1. bare Ru(0001), reaction [C2H3O2]* + MoCl5 → Cl* + [C2H3O2]MoCl4* at a full inhibitor layer of acetic acid (bound by AcOH → C2H3O2* + ½ H2; 7.6 per nm²), 1.57 nm² cell: r²SCAN+rVV10 partial charge of the reacting Ru atom at the transition state from Bader analysis 0.28 e, partial charge of the reacting O atom at the transition state from Bader analysis -1.18 e, partial charge of the reacting Mo atom at the transition state from Bader analysis 1.97 e, partial charge of the reacting Cl atom at the transition state from Bader analysis -0.60 e